Simulation summary

formula  space group  functional  DOS effective mass m*<sub>DOS</sub> (holes) [m_0]  valence band effective density of states N<sub>v</sub> at 300 K [cm⁻³]  E(VB) − E(VB−1) [eV]
LuSbI<sub>6</sub>  C2  r2SCAN+rVV10  3.1  1.4e+20  0.32